r²SCAN gives Sc2RuCu in Fm-3m a ΔH_f of -0.47 eV/atom.

r²SCAN+rVV10 gives Hg2GeS4 in I-42m a ΔH_f of -0.29 eV/atom.

r²SCAN predicts that HfPdZnIn in F-43m has a ΔH_f of -0.43 eV/atom.

r²SCAN+rVV10 gives CsKSnTeSe2 in P-1 a ΔH_f of -0.99 eV/atom.

r²SCAN gives Y5Al3 in I4/mcm a ΔH_f of -0.37 eV/atom.

r²SCAN gives ZrPtCuAl in F-43m a ΔH_f of -0.80 eV/atom.

r²SCAN gives Sc5CSe4 in I4/mmm a ΔH_f of -1.59 eV/atom.

r²SCAN+U+rVV10 predicts that C12H18Fe3N4O18 in P-1 has a ΔH_f of -0.89 eV/atom.

r²SCAN+U predicts that MgVSi2O6 in C2/c has a ΔH_f of -2.93 eV/atom.

r²SCAN gives Y4GeSiC in Cmcm a ΔH_f of -0.74 eV/atom.

Experimentally, CdTiO3 (phase not stated) has a formation enthalpy of -1231.8 kJ/mol, or -2.5535 eV/atom (298 K). r²SCAN gives cadmium titanate in Pmc21 a ΔH_f of -2.52 eV/atom.

r²SCAN predicts that ScNi12 in I4/mmm has a ΔH_f of -0.07 eV/atom.

r²SCAN gives D022 hafnium trialuminide a ΔH_f of -0.42 eV/atom.

r²SCAN gives La2Ir2Ga in Immm a ΔH_f of -0.81 eV/atom.

r²SCAN predicts that AlMo4Se8 in F-43m has a ΔH_f of -0.75 eV/atom.

r²SCAN predicts that SrRhPdGa2 in P4/nmm has a ΔH_f of -0.73 eV/atom.

r²SCAN predicts that Ta4W3Pt in Pmmm has a ΔH_f of -0.23 eV/atom.

r²SCAN gives Y2MgRu2 in C2/c a ΔH_f of -0.23 eV/atom.

r²SCAN+rVV10 predicts that PaTe2Cl2 in C2/m has a ΔH_f of -1.47 eV/atom.

r²SCAN predicts that Ba2CuAl4Si3 in P-4m2 has a ΔH_f of -0.27 eV/atom.

r²SCAN gives K2CePuO6 in Fm-3m a ΔH_f of -2.79 eV/atom.

Experimentally, CoTe (NiAs type, P63/mmc) has a formation enthalpy of -37.6 kJ/mol (298 K). r²SCAN+rVV10 gives cobalt(II) telluride in P4/nmm a ΔH_f of 0.01 eV/atom.

r²SCAN predicts that Ba2La2Si4O13 in P-1 has a ΔH_f of -3.38 eV/atom.

r²SCAN predicts that CoPaON in P4/mmm has a ΔH_f of -1.57 eV/atom.